Simulation summary

Na4Ga3Ge3O12I (P-43n) (at 600 K) was studied in r2SCAN, where its cubic forces at classical thermal displacements percent of harmonic equals 24, its four phonon percent of heat carrying phonons scattering equals 26 and its tunnelling percent of conductivity equals 39.

CaO9P2V2 (Pnma, No. 62) (at 600 K) was studied in r2SCAN+U, where its cubic forces at classical thermal displacements percent of harmonic equals 19, its four phonon percent of heat carrying phonons scattering equals 32 and its tunnelling percent of conductivity equals 62.

Within r2SCAN, Be8Na5O11Rb (P-1, No. 2) (at 300 K) is found to have a cubic forces at classical thermal displacements percent of harmonic of 16, a four phonon percent of heat carrying phonons scattering of 17 and a tunnelling percent of conductivity of 55.

FNiO2 (C2221, No. 20) (at 300 K) was studied in r2SCAN+U, where its cubic forces at classical thermal displacements percent of harmonic equals 17, its four phonon percent of heat carrying phonons scattering equals 25 and its tunnelling percent of conductivity equals 20.